First-principles data

| formula | space group | case | theory | remark | result |
|---|---|---|---|---|---|
| aqueous Si-O scission with H3PO4 as the etching species (SiF3-OSiH3 cluster for SiO2) | - | 1 extra explicit H2O, 1 M etchant, associative mechanism | B3LYP-D4/C-PCM | this method missed its lab check | Gibbs energy rise at 25 °C (between the two points that set ωB97M-V's barrier) 66.6 kJ/mol |
| amorphous oxide of In and Ga in the atomic ratio 1:2 | - | O atom (bonded to 3 In and 1 Ga at 2.09 to 2.40 Å), sample 7, generated by quenching, no defect introduced | r2SCAN with semicore states | such values missed their lab check; a learned potential made the glass | quadrupole coupling C_Q of ¹⁷O 3.71 MHz |
| Ru at the Σ3 (111)[1-10] symmetric tilt grain boundary in fcc Ir | - | one solute atom per 0.77 nm² | DFT-r2SCAN | only its sign was checked against measurements | Rice-Wang change in the work of separation per solute atom (negative if embrittling) (solute at its most stable site on either fracture surface) -0.07 eV; change in the work of separation per area (solute at its most stable site on either fracture surface) -0.01 J/m² |
| clean (0001) surface of ruthenium | - | band of the twist of CH2 bonded to C and three Ru (one mode per cell) at the reacting site before the step ZnEt* → Zn* + Et* (earlier: ZnEt2 dissociates at its bond to Et), 1.0 nm² surface cell | r2SCAN+rVV10 | such values missed their lab check in r2SCAN+rVV10 | harmonic wavenumber 1356 cm-1; harmonic wavenumber with D in place of H 1002 cm-1 |
| reaction AlI3* → AlI2* + I* on Al-terminated γ-TiAl(110) precovered with 8.8 CH3 per nm² | - | supercell area of 1.37 nm² | optB88-vdW//rev-vdW-DF2 | the same calculation in rev-vdW-DF2 missed its lab check on clean surfaces' barriers; the layer has a lower arrangement that the search missed; the barrier may be too high, as the path starts above the reactants' lowest state; the saddle has no imaginary mode on a rigid slab; the surface itself rearranges; the search may have missed a lower arrangement of the layer; may include a further rebuilding of the surface; the layer is metastable | energy of the transition state relative to the gas-phase reactant -0.03 eV |
| polar o-HfO2 with 6.25% of the cations replaced by Ca and 3.12% of the O sites left vacant as compensation | - | (001) film, +2% biaxial strain, Hf30Ca2O62 SQS cell, homogeneous polarization switching via Pbcm with O crossing the cation planes | r2SCAN+rVV10 | - | mean travel of the anions relative to the cations 0.722 Å; effective charge of an anion over its travel -2.05 e |
| the reactant complex of the gas-phase protolysis Ta(CH3)3Cl2 + CH3CH2OH → Ta(CH3CH2O)(CH3)2Cl2 + CH4 | - | singlet | ωB97X-D3(BJ) | - | H-C distance (bond that the reaction forms) 2.30 Å; H-C Mayer bond order (bond that the reaction forms) 0.00 |
| reaction Ni(acac)2* → Ni(CH3C(O)CHC(CH2)O)(acac)* + H* on Ni/Si-terminated NiSi(111) precovered with 3.9 CH3 per nm² | - | 1.54 nm² cell, acac: acetylacetonate | optB88-vdW//rev-vdW-DF2 | the same calculation in rev-vdW-DF2 missed its lab check on clean surfaces' barriers; any barrier to entering the layer is left out | energy of the transition state relative to the gas-phase reactant -0.41 eV |
| clean (110) surface of tungsten | - | C atom (bonded to 2 H and 2 C; C-C 1.52 Å) of intact adsorbed BuSH, coverage = 0.88/nm2 | r2SCAN ΔSCF on r2SCAN+rVV10 geometries | not checked against measurements; at best metastable, as a reacted form is lower | initial-state part of the C 1s shift (relative to C bonded to 2 H and 2 C in gaseous BuSH, 1.52 and 1.53 Å from its heavy neighbours, after adding the adsorbate-free surface's work function) 0.93 eV |
| gallium arsenide | - | vacancy–H complex (V_As–H_i), charge +2, C3v symmetry, local vibrational mode: the highest of 2, mainly a stretch of Ga-H | DFT-r2SCAN | - | harmonic wavenumber 1641 cm-1; harmonic wavenumber (64-site cell, one k-point) 1626 cm-1; harmonic wavenumber (D in place of the defect's H) 1169 cm-1 |
| amorphous oxide of In and Ga in the atomic ratio 2:1 | - | O atom (bonded to 2 In and 1 Ga at 1.87 to 2.11 Å), sample 6, generated by quenching, no defect introduced | r2SCAN with semicore states | such values missed their lab check; a learned potential made the glass | quadrupole coupling C_Q of ¹⁷O 4.54 MHz |
| cleavage of the Si-N bond in Si(NH2)2(OH)-NHSiH3 (Si3N4 cluster model) by aqueous HF in the presence of acetic acid | - | associative route in 1 M pre-associated etchant with 3 extra explicit solvent waters | ωB97M-V/C-PCM//B3LYP-D4 | this method missed its lab check; the change with temperature is unreliable; probably overstates the barrier, as another protonated group would leave first; ωB97M-V's Si-N barriers are far below those from measured etch rates | log10 of the Eyring rate per bond in s⁻¹ (80 °C, 1 mol/L of preassociated etchant) 7.4 |
| CH2CH(CH2)O/Rh(100) adsorption system | - | - | RPBE//rev-vdW-DF2 | the same calculation in rev-vdW-DF2 missed its lab check | formation energy (against CH4(g), H2O(g) and H2(g)) 4.05 eV |
| BaF2(111) | - | reaction Ba* + TMEDA(g) → Ba(TMEDA)* (TMEDA = tetramethylethylenediamine) at a top Ba atom (originally bonded to 7 F), 1.48 nm² cell | r2SCAN+rVV10 | not checked against measurements | reaction energy of the ligand's uptake -0.94 eV |
| HfS2 (P-3m1) with P on 1.04% of the S sites (3.1×10²⁰ cm⁻³) | - | bulk layered structure, periodically repeated neutral impurities, r2SCAN+rVV10 lattice of the pure host, spin-orbit coupling not included | LAK on r2SCAN+rVV10 geometries | not checked against measurements | shift on doping of the lowest level into which the valence band edge splits (minority spin) -0.204 eV; spectral weight of the lowest level into which the valence band edge splits (minority spin) 9 %; shift on doping of the second-lowest level into which the valence band edge splits (minority spin) -0.016 eV; spectral weight of the second-lowest level into which the valence band edge splits (minority spin) 72 %; shift on doping of the third-lowest level into which the valence band edge splits (minority spin) 0.671 eV; spectral weight of the third-lowest level into which the valence band edge splits (minority spin) 12 % |
| (101) face of alpha-cristobalite SiO2 carrying 4.9 hydroxyls per square nanometre as single silanols | - | O atom (in C10H26MoN3O; bonded to H and Mo; accepting 2 H bonds from O, donating an H bond to O) of the adsorbed product of the step O-Mo(NtBu)2(NMe2)* + H2O → O-Mo(NtBu)(NHtBu)(NMe2)(OH)* (earlier: Mo(NtBu)2(NMe2)2 binds at O-H and loses NMe2 as HNMe2), coverage = 0.61/nm2 | PBEsol ΔSCF on r2SCAN+rVV10 geometries | not checked against measurements; the product may have lower forms | core-level O 1s binding-energy shift (relative to O bonded to 2 H in gaseous H2O) -3.39 eV |
| amorphous In-Ga-Zn-O (In:Ga:Zn = 10:1:1) | - | In atom (bonded to 5 O; 3.89 Å from the defect) at an O vacancy (charge +2; the missing O was bonded to 4 In; nearest metals In at 2.2 Å, In at 2.4 Å, In at 2.7 Å, In at 2.8 Å and In at 3.5 Å) | DFT-r2SCAN | such values missed their lab check, which had only other elements; a learned potential made the glass | quadrupole coupling C_Q of ¹¹⁵In 225 MHz; field-gradient asymmetry η 0.89 |
| a single Cu adatom on Au(100) | - | - | transition-state theory on RPBE with r2SCAN+rVV10's prefactor | the same calculation in r2SCAN+rVV10 missed its lab check on barriers | rate per path of hopping in the easiest direction (25 °C) 2.8 s⁻¹; rate per path of hopping in the easiest direction (100 °C) 780 s⁻¹; rate per path of hopping in the easiest direction (250 °C) 480000 s⁻¹; rate per path of hopping in the easiest direction (400 °C) 1.7e+07 s⁻¹ |
| reaction of adsorbed ZrBr4 with adsorbed AlCl3 to adsorbed AlBrCl3 and adsorbed ZrBr3 on Al-terminated D0₂₃-ZrAl3(110) | - | - | r2SCAN+rVV10//rev-vdW-DF2 | the same calculation in rev-vdW-DF2 missed its lab check; a lower path, on which other bonds change too, may exist; a reactant or product has no intact minimum | activation barrier from the separately adsorbed reactants 2.40 eV |
| H_i in amorphous SnO2 | - | - | DFT-r2SCAN | a learned potential made the glass; not checked against measurements; some of its traps are shallow in r2SCAN, and may ionise in a larger cell | standard deviation over sites of the energy as a hydroxyl beside two trapped electrons less that as a hydride (charge -1) 0.45 eV |
| molybdenum disilicide | I4/mmm, tetragonal | solute Cd atoms, chemical-potential range limited by precipitation of the pure elements or by vacancies forming spontaneously, without other compounds as competing phases | RPBE on r2SCAN geometries | the same calculation in r2SCAN missed its lab check; may not be converged with the cell's size; this route is in doubt | equilibrium activation energy of diffusion by Si vacancies, from its most stable site (Mo-rich) 2.24 eV; equilibrium activation energy of diffusion by Si vacancies, from its most stable site (Si-rich) 2.93 eV |
| the gas-phase dissociative electron attachment e⁻ + Y(NH2)(OEt)2 → Y(OEt)2⁻ + NH2 | - | - | PBE0-D3(BJ)//ωB97X-D3(BJ) | not checked against measurements | thermochemical threshold energy at 0 K 3.16 eV |
| the aqueous cleavage of the Si-O bond of Si-OH at a corner of the cube Si8O12, whose other corners bear H (a cluster model of SiO2) by HF2⁻ | - | 3 further explicit waters, etchant at 1 mol/L, associative path | ωB97M-V/SMD//B3LYP-D4 | this method missed its lab check | Gibbs energy of the product complex relative to the separated reactants (25 °C) 35.9 kJ/mol |
| Cu(dmap)2 adsorbed on Al/Cu-terminated θ-CuAl2(101) | - | dmap: 1-dimethylamino-2-propoxide | rev-vdW-DF2 | a bond is so stretched that an adsorbate may be little more than its pieces; some starts fell apart, so it may be short-lived | longest C-N bond length within the adsorbate 1.50 Å; Cu-N bond length within the adsorbate 2.09 Å |
| zircon (ZrSiO4) | - | La–N complex (LaZr–NO), charge 0, spin 1, about Cs symmetry, nucleus: Zr with 7 O at 2.05 to 2.30 Å and 1 N at 2.29 Å, 2.29 Å from the atom with the most spin | PBEsol on HSE06 geometries | the ground state is unsure; the isotropic part is numerically unsure by about 3 MHz; the isotropic part lacks core polarization | isotropic ⁹¹Zr hyperfine coupling a 8.40 MHz |
| clean (101) face of TiO2 in the anatase structure | - | surface Ti atom (bonded to 5 O, and to N of the adsorbate; 0.7 Å below the adsorbate-free surface's top heavy atom; one of 2 alike) beside intact adsorbed SiMe2(NMe2)2, coverage = 0.86/nm2 | r2SCAN+rVV10 | - | shortest bond length Ti-O 1.84 Å; longest bond length Ti-O 2.06 Å; bond length Ti-N (to the adsorbate) 2.42 Å |
| single B atom inserted into amorphous Ti37Al27C36 | - | in one cell, at the highest saddle of the easiest endless path, with nearby atoms Al 2.15, Ti 2.21, Al 2.28, Ti 2.29 Å away | DFT-r2SCAN | a learned potential made the glass | imaginary vibrational frequency of B in the fixed host (lowest of three modes) 192 cm⁻¹; vibrational frequency of B in the fixed host (middle of three modes) 409 cm⁻¹; vibrational frequency of B in the fixed host (highest of three modes) 595 cm⁻¹ |
| a free-standing (010) film of 6 cation layers cut from polar orthorhombic (Pca21) ZrO2 | - | polar axis c, 2×1 cell, bare, doped with 2 Al for Zr and 1 O vacancy per 54 Å² cell, dopants in the second cation layer | r2SCAN+rVV10 | not checked against measurements; the k-mesh can miss a band edge | ionisation energy (face near the dopants) 7.56 eV; ionisation energy (far face) 8.00 eV; electron affinity (face near the dopants) 3.57 eV; electron affinity (far face) 4.01 eV; theoretical band gap (counting any surface states) 4.0 eV |
| otherwise uncovered (10-10) surface of InN | - | reaction NH3(g) + H* → NH2* + H2(g) (exchange with a surface group; the molecule's H atom bonds to the surface group's H atom, and the rest of the molecule stays on the surface) at a surface In atom, 1.61 nm² supercell | rev-vdW-DF2//r2SCAN+rVV10 | not checked against measurements; a lower path may exist | activation barrier (from the adsorbed state) 1.62 eV; transition-state energy (relative to the separated reactants) 0.23 eV; reverse barrier (from the adsorbed products) 0.64 eV |
| wurtzite AlN | P63mc | Si on Al's site next to a vacancy of N, charge -1, spin 1/2, about Cs symmetry, nucleus: Al with 3 N at 1.93 to 1.95 Å, 2.71 Å from the atom with the most spin, mean of 2 alike | PBEsol on HSE06 geometries | the isotropic part lacks core polarization | isotropic ²⁷Al hyperfine coupling a 296 MHz; axial ²⁷Al hyperfine coupling b (A∥ = a + 2b) 16.4 MHz |
| amorphous In-Ga-Zn-O (In:Ga:Zn = 2:1:1) | - | O atom (bonded to 2 In and 2 Zn; 2.49 Å from the defect) at an O vacancy with one H 2.6 Å away (charge -1; as H on metal; the missing O was bonded to 1 In, 1 Ga and 2 Zn; the metals nearest to the vacant site are Ga at 1.6 Å, In at 1.7 Å, Zn at 2.2 Å, Zn at 2.3 Å and Zn at 3.6 Å) | HSE06 on r2SCAN geometries | such values missed their lab check; a learned potential made the glass; metals trap two of the electrons, and in HSE06 such forms are almost never as stable as charge +1 | quadrupole coupling C_Q of ¹⁷O 2.97 MHz |
| diffusion of the pair of substitutional Zn and a vacancy on Ru sites along the Σ3 (111)[1-10] symmetric tilt grain boundary in CsCl-type RuAl | - | - | DFT-PBEsol | not checked against measurements | segregation energy from the same defect in bulk RuAl (negative if bound) -1.12 eV |